We ran r²SCAN on ordered AgCl0.8Br0.2 (I4/mmm) and found that its formation energy is -0.62 eV/atom.
When FeCoB2 (Pmn21) is calculated with GGA-PBE, the lattice constant a is 2.991 Å, the lattice constant b is 5.317 Å, the lattice constant c is 3.959 Å, the density is 7.196 g/cm³ and the mean distance to the nearest neighbour is 1.960 Å.
When In5PAs4 (R3m) is calculated with r²SCAN, the computed band gap is 0.22 eV.
We ran GGA-PBE on GaAlP2 (P-4m2) (-0.5% biaxial strain in the (001) plane) and found that its lowest optical phonon at the zone centre (negative if imaginary) is 121.5 cm⁻¹, its mean electronic relative permittivity is 9.317 and its long-wavelength refractive index (mean over directions) is 3.052.